Relaxed structures from a DFT study of an O vacancy near the interface of SiO2 on the polar faces of GaN

They can include metastable forms and reference structures, such as a clean host or a free molecule. Learned potentials proposed many of the starting structures, and made any amorphous part.

A reaction's end (Ga79H7N75O72Si33, net moment 1 μB), relaxed in r2SCAN under constraints:
266
Lattice="11.4786 0 0 -0.4415 11.4701 0 0.483 -0.349 25.1699" pbc="T T T"
N 2.295 8.869 0.393
N 8.474 7.254 0.51
N 4.587 11.135 0.617
N 9.408 4.227 0.696
N 6.27 4.921 0.741
N 3.256 5.815 0.721
N 0.133 6.529 0.729
N 5.422 8.024 0.74
N 1.905 0.511 0.838
N 1.033 3.516 0.835
N 10.719 9.618 0.826
N 7.729 10.389 0.832
N 10.326 1.229 0.896
N 7.211 1.954 0.879
N 4.137 2.766 0.97
Ga 4.076 9.365 1.215
Ga 8.034 5.475 1.261
Ga 1.89 7.1 1.274
Ga 10.266 7.785 1.259
Ga 7.203 8.584 1.33
Ga 1.041 10.135 1.313
Ga 6.761 0.145 1.375
Ga 3.732 0.927 1.362
Ga 8.988 2.473 1.425
Ga 2.792 4.057 1.402
Ga 11.143 4.784 1.358
Ga 5.025 6.228 1.423
Ga 0.575 1.75 1.497
Ga 5.906 3.226 1.517
Ga 9.457 10.933 1.488
N 10.259 7.811 3.247
N 4.094 9.345 3.223
N 6.76 0.15 3.337
N 3.688 0.925 3.334
N 2.778 4.015 3.349
N 11.159 4.757 3.317
N 8.072 5.528 3.255
N 5.001 6.279 3.35
N 1.906 7.081 3.257
N 7.201 8.57 3.286
N 1.033 10.104 3.272
N 0.592 1.712 3.415
N 8.96 2.47 3.379
N 5.884 3.222 3.434
N 9.425 10.88 3.412
Ga 0.128 6.556 3.906
Ga 8.515 7.292 3.939
Ga 5.423 8.082 3.928
Ga 2.355 8.848 3.936
Ga 10.75 9.575 3.943
Ga 1.92 0.411 3.964
Ga 10.296 1.204 4.021
Ga 7.201 1.928 4.006
Ga 4.094 2.718 3.993
Ga 1.015 3.509 3.99
Ga 9.388 4.271 3.959
Ga 6.335 5.021 3.993
Ga 3.222 5.8 3.954
Ga 7.644 10.347 3.971
Ga 4.552 11.107 3.957
N 1.902 0.403 5.917
N 7.183 1.935 5.943
N 4.086 2.717 5.947
N 1.008 3.485 5.924
N 9.381 4.265 5.912
N 6.317 5.021 5.937
N 3.235 5.784 5.9
N 0.134 6.544 5.879
N 8.513 7.298 5.904
N 5.434 8.073 5.901
N 2.356 8.851 5.898
N 10.756 9.58 5.898
N 7.644 10.345 5.927
N 4.554 11.111 5.923
N 10.295 1.186 5.968
Ga 8.947 2.473 6.538
Ga 11.157 4.752 6.53
Ga 1.913 7.059 6.508
Ga 10.278 7.812 6.537
Ga 9.423 10.841 6.546
Ga 6.764 0.148 6.569
Ga 3.66 0.915 6.552
Ga 0.603 1.695 6.565
Ga 5.867 3.234 6.558
Ga 2.759 4.015 6.558
Ga 8.065 5.529 6.596
Ga 4.993 6.292 6.572
Ga 7.196 8.568 6.572
Ga 4.12 9.332 6.575
Ga 1.022 10.103 6.577
N 1.935 7.057 8.437
N 6.772 0.148 8.526
N 3.65 0.913 8.506
N 0.614 1.68 8.524
N 8.928 2.464 8.467
N 5.852 3.238 8.506
N 2.726 4.021 8.499
N 11.148 4.726 8.476
N 4.996 6.284 8.538
N 10.27 7.81 8.492
N 7.205 8.568 8.54
N 4.134 9.326 8.549
N 9.441 10.823 8.497
N 8.041 5.519 8.561
N 1.023 10.104 8.555
Ga 10.276 1.184 9.019
Ga 0.165 6.532 9.005
Ga 7.171 1.957 9.134
Ga 4.057 2.738 9.066
Ga 9.381 4.229 9.134
Ga 2.342 8.806 9.146
Ga 4.552 11.142 9.126
Ga 1.916 0.408 9.229
Ga 0.984 3.472 9.187
Ga 6.27 4.994 9.241
Ga 3.222 5.784 9.18
Ga 8.52 7.294 9.201
Ga 5.467 8.037 9.21
Ga 10.753 9.554 9.209
Ga 7.681 10.351 9.171
N 10.24 1.19 10.898
N 0.227 6.527 10.873
N 3.992 2.765 10.951
N 7.13 1.959 11.085
N 9.362 4.208 11.073
N 3.232 5.773 11.103
N 2.379 8.804 11.096
N 7.745 10.372 11.12
N 4.54 11.157 11.107
N 0.907 3.438 11.212
N 8.515 7.273 11.18
N 5.489 8.054 11.233
N 10.795 9.492 11.247
N 1.935 0.411 11.293
N 6.219 4.96 11.256
Ga 4.135 9.348 11.485
Ga 11.11 4.848 11.611
Ga 6.803 0.163 11.707
Ga 3.755 1.052 11.746
Ga 0.442 1.581 11.701
Ga 8.926 2.419 11.673
Ga 5.725 3.122 11.726
Ga 10.353 7.602 11.674
Ga 9.542 10.911 11.684
Ga 2.725 4.007 11.794
Ga 8.021 5.452 11.77
Ga 1.899 7.004 11.79
Ga 7.276 8.62 11.887
Ga 1.098 10.036 11.921
Ga 4.916 6.27 11.967
O 10.632 6.034 13.069
O 10.949 0.312 13.195
O 4.884 2.015 13.202
H 2.744 3.945 13.318
H 1.685 6.927 13.297
O 6.633 -0.185 13.443
O 8.925 1.975 13.433
O 8.177 5.296 13.56
O 7.409 8.923 13.684
O 1.456 9.742 13.666
O 4.793 6.361 13.796
Si 9.598 5.566 14.248
Si 9.81 0.912 14.258
Si 7.065 10.339 14.405
Si 4.95 2.387 14.809
O 8.483 11.11 14.759
O 6.045 3.603 14.874
O 3.146 8.049 14.93
Si 2.369 9.468 14.95
O 10.119 4.233 14.975
O 3.532 10.614 14.966
Si 3.921 6.644 15.129
O 3.489 2.869 15.305
O 2.811 5.451 15.324
O 9.609 6.811 15.286
O 10.565 1.661 15.476
O 0.962 3.482 15.677
O 6.09 10.208 15.708
O 5.413 1.165 15.753
Si 10.874 3.186 15.942
Si 2.482 3.982 15.916
O 7.352 5.812 16.033
Si 4.725 11.042 15.984
Si 6.764 4.283 16.164
O 1.507 9.544 16.302
Si 8.497 6.919 16.442
O 4.768 6.747 16.552
O 7.893 3.266 16.703
O 8.157 8.496 16.659
O 10.467 9.857 16.85
O 5.61 4.401 17.302
O 10.335 3.322 17.483
O 2.635 4.035 17.501
Si 0.458 9.559 17.502
Si 8.989 9.628 17.486
O 4.228 10.736 17.494
O 8.07 10.947 17.684
Si 5.245 5.887 17.865
O 9.089 6.445 17.872
Si 8.801 3.172 18.053
O 0.468 8.12 18.273
O 0.888 10.749 18.536
O 6.573 6.387 18.704
O 8.535 1.789 18.831
Si 2.711 4.798 18.903
O 4.03 5.751 18.92
Si 4.847 -0.24 19.028
Si 7.975 0.285 19
O 9.349 9.173 19.006
O 8.34 4.333 19.098
O 1.404 5.728 19.138
Si 8.115 5.942 19.07
O 6.386 0.224 19.172
O 3.956 1.1 19.245
Si 0.957 7.232 19.541
O 2.832 3.59 19.95
O 3.986 9.998 20.032
Si 1.177 -0.213 20.077
O 2.278 7.947 20.138
Si 3.129 2.042 20.284
O 8.12 11.048 20.344
O 1.672 1.302 20.36
Si 9.41 10.082 20.356
O 8.59 6.598 20.461
O 10.663 11.093 20.473
O 11.228 7.093 20.639
Si 2.825 9.255 20.913
O 1.603 10.303 21.044
Si 9.768 7.343 21.294
H 4.705 6.504 21.516
O 9.484 8.929 21.469
O 4.039 2.182 21.607
O 5.283 0.012 22.408
O 3.137 8.716 22.434
Si 4.868 1.51 22.806
O 9.657 6.761 22.827
O 6.092 2.309 23.514
O 4.914 4.553 23.493
O 2.506 5.693 23.483
O 5.492 8.834 23.492
O 9.839 2.288 23.592
O 8.419 4.457 23.637
O 11.169 4.635 23.576
O 0.857 7.872 23.605
O 1.125 1.24 23.731
O 6.982 6.544 23.68
O 7.72 -0.299 23.774
O 8.26 8.652 23.8
Si 2.187 8.754 23.765
O 1.782 10.318 23.798
Ga 5.548 10.605 23.8
O 9.88 10.69 23.798
Ga 6.625 4.085 23.935
Ga 0.767 6.054 23.931
Si 8.521 7.073 23.941
O 3.698 1.204 23.957
Si 9.855 3.822 24.04
Ga 10.863 0.918 24.094
Si 3.978 5.696 24.097
Si 5.63 7.407 24.147
Si 8.427 10.179 24.227
Si 2.352 0.378 24.255
H 7.648 1.588 25.022
H 1.495 3.088 24.984
H 11.145 9.348 24.976
H 4.687 2.436 25.124

A reaction's end (Ga79H7N75O72Si33, net moment 1 μB), relaxed in r2SCAN:
266
Lattice="11.4786 0 0 -0.4415 11.4701 0 0.483 -0.349 25.1699" pbc="T T T"
N 2.288 8.868 0.385
N 8.476 7.252 0.508
N 4.588 11.15 0.624
N 9.406 4.222 0.697
N 6.272 4.915 0.743
N 3.227 5.798 0.743
N 0.124 6.528 0.728
N 5.404 8.001 0.669
N 1.904 0.51 0.841
N 1.024 3.508 0.843
N 10.717 9.615 0.828
N 7.721 10.383 0.827
N 10.32 1.221 0.9
N 7.209 1.953 0.884
N 4.131 2.764 0.977
Ga 4.087 9.353 1.168
Ga 8.034 5.473 1.261
Ga 1.876 7.105 1.28
Ga 10.258 7.785 1.265
Ga 7.176 8.574 1.306
Ga 1.039 10.135 1.314
Ga 6.763 0.143 1.385
Ga 3.73 0.924 1.373
Ga 8.986 2.469 1.429
Ga 2.779 4.038 1.427
Ga 11.139 4.782 1.361
Ga 5.021 6.235 1.391
Ga 0.567 1.741 1.502
Ga 5.902 3.223 1.521
Ga 9.449 10.924 1.489
N 10.255 7.808 3.249
N 4.093 9.34 3.199
N 6.758 0.148 3.342
N 3.683 0.921 3.342
N 11.156 4.754 3.319
N 8.069 5.525 3.254
N 4.995 6.275 3.329
N 1.9 7.079 3.258
N 7.191 8.564 3.27
N 1.03 10.102 3.272
N 0.587 1.707 3.419
N 8.957 2.467 3.382
N 5.879 3.218 3.436
N 2.772 4.007 3.365
N 9.419 10.875 3.413
Ga 3.22 5.798 3.95
Ga 0.123 6.553 3.909
Ga 8.508 7.291 3.934
Ga 5.415 8.077 3.916
Ga 2.358 8.847 3.929
Ga 10.747 9.572 3.945
Ga 1.916 0.407 3.968
Ga 10.291 1.198 4.023
Ga 7.198 1.926 4.009
Ga 4.092 2.712 4.002
Ga 1.007 3.504 3.997
Ga 9.383 4.269 3.961
Ga 6.328 5.022 3.986
Ga 7.638 10.338 3.968
Ga 4.548 11.098 3.951
N 1.899 0.4 5.92
N 7.18 1.933 5.945
N 1.003 3.481 5.929
N 9.377 4.263 5.914
N 6.312 5.02 5.932
N 3.232 5.782 5.897
N 0.13 6.542 5.881
N 8.509 7.296 5.9
N 5.429 8.069 5.893
N 2.355 8.849 5.892
N 10.753 9.578 5.899
N 7.64 10.34 5.925
N 4.551 11.106 5.919
N 10.291 1.182 5.97
N 4.084 2.714 5.953
Ga 8.944 2.47 6.54
Ga 11.153 4.75 6.533
Ga 1.911 7.058 6.505
Ga 10.274 7.81 6.536
Ga 9.418 10.837 6.546
Ga 6.76 0.144 6.566
Ga 3.658 0.91 6.553
Ga 0.599 1.691 6.568
Ga 5.865 3.233 6.558
Ga 2.756 4.013 6.558
Ga 8.061 5.527 6.594
Ga 4.989 6.29 6.57
Ga 7.191 8.564 6.57
Ga 4.117 9.328 6.572
Ga 1.02 10.099 6.576
N 1.933 7.055 8.435
N 6.769 0.146 8.525
N 3.648 0.911 8.506
N 0.612 1.678 8.526
N 8.926 2.462 8.468
N 5.85 3.237 8.506
N 2.724 4.02 8.5
N 11.145 4.725 8.478
N 4.994 6.282 8.536
N 10.267 7.808 8.492
N 7.202 8.565 8.537
N 4.132 9.323 8.547
N 9.439 10.82 8.497
N 8.039 5.518 8.559
N 1.021 10.102 8.554
Ga 10.273 1.182 9.02
Ga 0.164 6.531 9.005
Ga 7.169 1.955 9.134
Ga 4.055 2.737 9.066
Ga 9.378 4.228 9.134
Ga 2.34 8.804 9.144
Ga 4.55 11.139 9.126
Ga 1.914 0.405 9.229
Ga 0.982 3.47 9.187
Ga 6.268 4.993 9.241
Ga 3.22 5.783 9.179
Ga 8.517 7.292 9.2
Ga 5.464 8.035 9.209
Ga 10.751 9.552 9.208
Ga 7.678 10.349 9.17
N 10.238 1.189 10.899
N 0.227 6.526 10.872
N 3.991 2.764 10.95
N 7.129 1.958 11.084
N 9.36 4.208 11.073
N 3.231 5.772 11.103
N 2.378 8.803 11.094
N 7.744 10.371 11.12
N 4.538 11.155 11.107
N 0.905 3.437 11.212
N 8.514 7.272 11.18
N 5.488 8.053 11.233
N 10.794 9.491 11.248
N 1.933 0.41 11.292
N 6.218 4.96 11.256
Ga 4.133 9.346 11.484
Ga 11.109 4.847 11.611
Ga 6.802 0.162 11.707
Ga 3.754 1.051 11.745
Ga 0.44 1.58 11.702
Ga 8.925 2.418 11.673
Ga 5.724 3.121 11.726
Ga 10.352 7.6 11.673
Ga 9.541 10.91 11.683
Ga 2.724 4.006 11.794
Ga 8.02 5.452 11.771
Ga 1.898 7.004 11.79
Ga 7.274 8.62 11.888
Ga 1.098 10.036 11.92
Ga 4.915 6.27 11.967
O 10.632 6.035 13.068
O 10.95 0.313 13.194
O 4.888 2.019 13.203
H 2.741 3.946 13.317
H 1.686 6.929 13.297
O 6.635 -0.181 13.444
O 8.927 1.977 13.434
O 8.178 5.298 13.561
O 7.409 8.926 13.684
O 1.465 9.747 13.664
O 4.797 6.364 13.796
Si 9.599 5.568 14.249
Si 9.812 0.915 14.259
Si 7.066 10.342 14.406
Si 4.953 2.392 14.809
O 8.485 11.112 14.76
O 6.049 3.609 14.877
O 3.153 8.055 14.931
O 10.123 4.235 14.974
Si 2.374 9.473 14.95
O 3.535 10.621 14.971
Si 3.926 6.648 15.13
O 3.492 2.875 15.303
O 2.813 5.457 15.321
O 9.614 6.813 15.286
O 10.57 1.664 15.474
O 0.966 3.487 15.679
O 6.093 10.214 15.711
O 5.417 1.172 15.755
Si 10.879 3.189 15.942
Si 2.486 3.988 15.914
O 7.359 5.814 16.036
Si 4.729 11.049 15.988
Si 6.769 4.285 16.167
O 1.509 9.548 16.3
Si 8.503 6.922 16.444
O 4.773 6.748 16.553
O 7.898 3.266 16.706
O 8.163 8.499 16.658
O 10.47 9.865 16.853
O 5.618 4.405 17.308
O 10.34 3.324 17.483
O 2.646 4.045 17.498
Si 0.463 9.569 17.502
Si 8.992 9.632 17.487
O 4.232 10.748 17.5
O 8.073 10.95 17.686
Si 5.253 5.891 17.869
O 9.097 6.451 17.874
Si 8.806 3.175 18.055
O 0.474 8.133 18.278
O 0.894 10.761 18.533
O 6.582 6.393 18.705
O 8.544 1.792 18.834
Si 2.718 4.809 18.9
O 4.04 5.757 18.926
Si 4.853 -0.231 19.034
Si 7.981 0.289 19.004
O 9.351 9.174 19.007
O 8.346 4.337 19.098
O 1.412 5.741 19.13
Si 8.123 5.946 19.072
O 6.392 0.233 19.176
O 3.962 1.109 19.258
Si 0.967 7.241 19.543
O 2.827 3.599 19.947
O 3.994 10.005 20.037
Si 1.181 -0.206 20.075
O 2.286 7.954 20.144
Si 3.125 2.055 20.285
O 8.125 11.049 20.347
O 1.67 1.311 20.359
Si 9.415 10.083 20.356
O 8.601 6.597 20.466
O 10.668 11.094 20.471
O 11.238 7.096 20.64
Si 2.832 9.264 20.917
O 1.611 10.314 21.043
Si 9.779 7.344 21.296
O 9.492 8.93 21.47
O 4.025 2.208 21.615
O 5.293 0.037 22.396
O 3.141 8.732 22.442
H 4.832 6.835 22.748
Si 4.862 1.526 22.802
O 9.679 6.764 22.833
O 6.091 2.314 23.512
O 2.484 5.661 23.477
O 5.5 8.913 23.543
O 9.84 2.275 23.595
O 8.427 4.443 23.629
O 4.919 4.543 23.554
O 11.172 4.621 23.575
O 0.863 7.865 23.594
O 1.125 1.248 23.739
O 7.013 6.529 23.665
O 7.747 -0.271 23.768
O 8.261 8.653 23.792
Si 2.182 8.761 23.766
O 1.763 10.322 23.8
Ga 5.563 10.675 23.817
O 9.892 10.676 23.804
Ga 0.745 6.055 23.932
Si 8.536 7.076 23.942
O 3.699 1.202 23.955
Si 9.859 3.81 24.041
Ga 6.643 4.075 23.952
Si 5.638 7.412 23.997
Ga 10.865 0.908 24.098
Si 3.924 5.627 24.136
Si 8.43 10.18 24.224
Si 2.35 0.381 24.258
H 7.653 1.581 25.028
H 1.49 3.079 24.992
H 11.14 9.349 24.978
H 4.673 2.435 25.132

A reaction's end (Ga79H7N75O72Si33, net moment 1 μB), relaxed in r2SCAN:
266
Lattice="11.4786 0 0 -0.4415 11.4701 0 0.483 -0.349 25.1699" pbc="T T T"
N 2.294 8.865 0.393
N 8.472 7.252 0.509
N 4.585 11.133 0.617
N 9.405 4.225 0.695
N 6.267 4.92 0.738
N 3.256 5.811 0.721
N 0.132 6.527 0.729
N 5.421 8.024 0.743
N 1.902 0.507 0.837
N 1.031 3.513 0.835
N 10.718 9.616 0.825
N 7.727 10.388 0.832
N 10.324 1.227 0.895
N 7.209 1.953 0.878
N 4.136 2.764 0.97
Ga 4.074 9.364 1.216
Ga 8.032 5.473 1.26
Ga 1.889 7.097 1.274
Ga 10.264 7.783 1.259
Ga 7.202 8.583 1.331
Ga 1.04 10.131 1.312
Ga 6.76 0.143 1.375
Ga 3.73 0.924 1.362
Ga 8.986 2.471 1.424
Ga 2.79 4.054 1.403
Ga 11.142 4.782 1.357
Ga 5.024 6.226 1.424
Ga 0.573 1.747 1.496
Ga 5.905 3.225 1.516
Ga 9.456 10.931 1.487
N 10.258 7.809 3.247
N 4.092 9.343 3.223
N 6.758 0.149 3.337
N 3.686 0.923 3.334
N 2.776 4.013 3.349
N 11.158 4.755 3.316
N 8.07 5.526 3.254
N 1.906 7.079 3.257
N 7.2 8.568 3.286
N 1.032 10.102 3.271
N 0.591 1.71 3.414
N 8.959 2.468 3.378
N 5.882 3.22 3.433
N 5 6.277 3.35
N 9.424 10.879 3.411
Ga 0.126 6.553 3.905
Ga 8.514 7.29 3.939
Ga 5.422 8.081 3.928
Ga 2.353 8.845 3.937
Ga 10.749 9.573 3.943
Ga 1.919 0.408 3.963
Ga 10.295 1.202 4.02
Ga 7.199 1.926 4.005
Ga 4.093 2.716 3.993
Ga 1.014 3.507 3.989
Ga 9.386 4.269 3.959
Ga 6.334 5.019 3.993
Ga 3.22 5.798 3.955
Ga 7.643 10.345 3.971
Ga 4.55 11.106 3.957
N 1.901 0.401 5.917
N 7.182 1.933 5.943
N 4.085 2.715 5.947
N 1.006 3.483 5.924
N 9.379 4.263 5.912
N 6.315 5.019 5.937
N 3.233 5.782 5.9
N 0.133 6.542 5.878
N 8.512 7.296 5.904
N 5.432 8.071 5.901
N 2.355 8.849 5.897
N 10.755 9.579 5.898
N 7.643 10.343 5.927
N 4.552 11.109 5.923
N 10.293 1.184 5.967
Ga 8.946 2.471 6.538
Ga 11.156 4.75 6.53
Ga 1.911 7.057 6.508
Ga 10.277 7.811 6.537
Ga 9.421 10.839 6.546
Ga 6.762 0.147 6.569
Ga 3.659 0.913 6.552
Ga 0.602 1.693 6.564
Ga 5.866 3.232 6.558
Ga 2.758 4.013 6.558
Ga 8.064 5.527 6.596
Ga 4.991 6.29 6.572
Ga 7.195 8.566 6.572
Ga 4.118 9.33 6.575
Ga 1.021 10.101 6.577
N 1.933 7.055 8.437
N 6.77 0.147 8.526
N 3.649 0.911 8.506
N 0.613 1.679 8.524
N 8.927 2.462 8.467
N 5.851 3.236 8.505
N 2.725 4.02 8.499
N 11.147 4.725 8.476
N 4.995 6.282 8.538
N 10.269 7.808 8.492
N 7.203 8.566 8.54
N 4.133 9.324 8.549
N 9.44 10.821 8.497
N 8.04 5.517 8.561
N 1.022 10.102 8.555
Ga 10.275 1.183 9.019
Ga 0.164 6.53 9.006
Ga 7.17 1.955 9.134
Ga 4.056 2.737 9.066
Ga 9.38 4.227 9.134
Ga 2.341 8.804 9.146
Ga 4.551 11.14 9.126
Ga 1.914 0.406 9.229
Ga 0.983 3.47 9.187
Ga 6.269 4.992 9.241
Ga 3.221 5.782 9.18
Ga 8.518 7.292 9.201
Ga 5.465 8.035 9.21
Ga 10.752 9.552 9.209
Ga 7.68 10.35 9.171
N 10.239 1.188 10.898
N 0.226 6.525 10.873
N 3.991 2.763 10.951
N 7.129 1.957 11.085
N 9.361 4.206 11.073
N 3.23 5.771 11.103
N 2.378 8.803 11.095
N 7.744 10.37 11.12
N 4.538 11.155 11.107
N 0.906 3.436 11.212
N 8.514 7.271 11.18
N 5.488 8.053 11.233
N 10.794 9.49 11.247
N 1.933 0.409 11.293
N 6.218 4.959 11.256
Ga 4.133 9.346 11.485
Ga 11.109 4.846 11.612
Ga 6.802 0.161 11.707
Ga 3.754 1.05 11.747
Ga 0.441 1.58 11.702
Ga 8.925 2.417 11.673
Ga 5.724 3.12 11.726
Ga 10.352 7.6 11.674
Ga 9.541 10.909 11.684
Ga 2.724 4.005 11.794
Ga 8.02 5.45 11.77
Ga 1.898 7.003 11.79
Ga 7.275 8.619 11.887
Ga 1.097 10.035 11.921
Ga 4.915 6.269 11.968
O 10.63 6.032 13.069
O 10.948 0.311 13.195
O 4.884 2.013 13.202
H 2.742 3.943 13.317
H 1.683 6.925 13.297
O 6.632 -0.186 13.443
O 8.924 1.974 13.433
O 8.176 5.295 13.56
O 7.409 8.922 13.683
O 1.456 9.741 13.666
O 4.793 6.358 13.797
Si 9.596 5.565 14.249
Si 9.81 0.911 14.258
Si 7.064 10.338 14.404
Si 4.948 2.385 14.809
O 8.482 11.108 14.758
O 6.044 3.602 14.876
O 3.147 8.048 14.929
Si 2.369 9.465 14.95
O 10.118 4.231 14.974
O 3.531 10.612 14.967
Si 3.92 6.641 15.13
O 3.487 2.868 15.304
O 2.809 5.45 15.322
O 9.608 6.809 15.286
O 10.564 1.66 15.476
O 0.96 3.481 15.678
O 6.09 10.207 15.708
O 5.411 1.163 15.754
Si 10.873 3.185 15.942
Si 2.481 3.981 15.916
O 7.352 5.808 16.034
Si 4.724 11.04 15.985
Si 6.763 4.279 16.166
O 1.506 9.54 16.302
Si 8.496 6.916 16.443
O 4.765 6.743 16.553
O 7.892 3.261 16.704
O 8.156 8.493 16.66
O 10.465 9.854 16.849
O 5.61 4.399 17.305
O 10.333 3.321 17.483
O 2.637 4.036 17.5
Si 0.456 9.554 17.501
Si 8.988 9.625 17.486
O 4.228 10.734 17.495
O 8.07 10.944 17.684
Si 5.243 5.884 17.868
O 9.089 6.442 17.873
Si 8.8 3.17 18.054
O 0.464 8.113 18.268
O 0.886 10.742 18.538
O 6.572 6.388 18.703
O 8.536 1.786 18.832
Si 2.711 4.796 18.903
O 4.031 5.748 18.925
Si 4.848 -0.244 19.029
Si 7.975 0.282 19.001
O 9.349 9.17 19.006
O 8.332 4.33 19.096
O 1.403 5.725 19.138
Si 8.113 5.939 19.07
O 6.386 0.221 19.172
O 3.955 1.095 19.247
Si 0.955 7.228 19.539
O 2.829 3.586 19.948
O 3.989 9.993 20.033
Si 1.176 -0.218 20.078
O 2.275 7.947 20.132
Si 3.125 2.039 20.283
O 8.12 11.045 20.345
O 1.668 1.299 20.357
Si 9.409 10.078 20.357
O 8.589 6.593 20.462
O 10.663 11.087 20.477
O 11.227 7.091 20.638
H 10.858 3.712 20.773
Si 2.825 9.25 20.911
O 1.607 10.303 21.046
Si 9.767 7.338 21.294
O 9.48 8.924 21.469
O 4.032 2.18 21.608
O 5.282 0.014 22.409
O 3.138 8.703 22.43
Si 4.864 1.511 22.807
O 9.657 6.758 22.828
O 6.083 2.314 23.517
O 4.919 4.574 23.47
O 2.506 5.695 23.483
O 5.492 8.832 23.49
O 9.837 2.286 23.59
O 8.417 4.457 23.635
O 11.17 4.632 23.578
O 0.856 7.871 23.605
O 1.123 1.234 23.729
O 6.979 6.546 23.679
O 7.718 -0.3 23.774
Si 2.19 8.749 23.763
O 8.259 8.651 23.8
O 1.79 10.315 23.795
Ga 5.546 10.604 23.8
O 9.878 10.689 23.797
Ga 6.621 4.091 23.93
Ga 0.766 6.054 23.931
Si 8.519 7.072 23.941
O 3.696 1.204 23.958
Si 9.853 3.821 24.038
Ga 10.861 0.916 24.093
Si 3.977 5.697 24.1
Si 5.628 7.408 24.151
Si 8.425 10.178 24.227
Si 2.351 0.375 24.254
H 7.646 1.587 25.021
H 1.494 3.086 24.983
H 11.144 9.345 24.975
H 4.687 2.432 25.124
